Computed values

At the r²SCAN+rVV10 level, a free-standing (110) slab of tetragonal (P42/nmc) Hf0.5Zr0.5O2 with 6 cation layers (indexed on a 3.6 × 3.6 × 5.2 Å cell, Hf and Zr in alternate planes, at +1.5% biaxial strain, bare, held to its symmetry) (remark: not checked against measurements) shows a xx component of the bulk stress tensor at equal strain (x along the 5.14 Å in-plane cell vector, positive for tension) of 7.26 GPa, a bulk stress σ_yy at the same strain (y in-plane and perpendicular to the 5.14 Å cell edge, tension positive) of 4.95 GPa and a magnitude of the in-plane shear stress along the 5.14 Å cell edge in the bulk crystal at the same strain of 0.00 GPa.
At the r²SCAN+rVV10 level, an isolated slab with 8 metal-atom layers built from bulk ferroelectric Pca21 ZrO2 in the (101) orientation (polar c axis, +1.5% in-plane biaxial strain, 1 OH⁻ on the P+ face and 1 H⁺ on the P− face per 38 Å²) (remark: not checked against measurements) shows a xx component of the bulk stress tensor at equal strain (x along the 5.14 Å in-plane cell vector, positive for tension) of 5.88 GPa, a bulk stress σ_yy at the same strain (y in-plane and perpendicular to the 5.14 Å cell edge, tension positive) of 4.41 GPa, a magnitude of the in-plane shear stress along the 5.14 Å cell edge in the bulk crystal at the same strain of 0.04 GPa, a surface stress f_xx (x along the 5.14 Å cell edge, tensile > 0) of -2.08 N/m, an in-plane surface stress normal to the 5.14 Å lattice vector (positive = tensile) of 1.94 N/m and a magnitude of the shear component of the surface stress along the 5.14 Å axis of 0.49 N/m.